Computed values

Calculations on BiSSbSe$_2$ (P2/m, No. 10) with MS1 (remark: doubtful: it includes the strain energy of another functional's geometry) yield a formation energy of -0.3 eV/atom.

Calculations on Ga$_3$In$_5$S$_3$Se$_5$ (P3m1, No. 156) with r2SCAN+D3(BJ)-ATM yield a formation energy of -0.7 eV/atom.